Task: estimate the transition-state theory on r2SCAN+rVV10 result for the reaction O-H* + Ru(EtCp)2 → O-Ru(EtCp)* + EtCpH (Ru(EtCp)2 = bis(ethylcyclopentadienyl)ruthenium) at a full inhibitor layer of trimethoxy(phenyl)silane (bound by SiPh(OMe)3 + H* → SiC8H11O2* + CH4O; 2.1 per nm²) on amorphous SiO2 with 4.1 OH per nm² (1.45 nm² cell, gas at 10 Pa) (remark: not checked against measurements; one patch of a glass that a learned potential made; the slab has a lower form; with estimated vibrations).
Answer: log10 of the net rate per site in s⁻¹ at 150 °C, ignoring competing reactions -28.9, log10 of the net rate per site in s⁻¹ at 250 °C, ignoring competing reactions -24.0 and log10 of the net rate per site in s⁻¹ at 350 °C, ignoring competing reactions -20.7